[r2SCAN+rVV10] monoclinic C7H3AgN2O6(001) surface [#14], outermost layer O, subsurface Ag, from the bulk band edges: E_vac − E_CBM = 5.04 eV
[HSE06 hybrid DFT] orthorhombic Ag2ZnI4 (silver tetraiodozincate) [#31], (110)-oriented surface, outermost layer I, subsurface AgI, from the bulk band edges: E_vac − E_CBM = 3.37 eV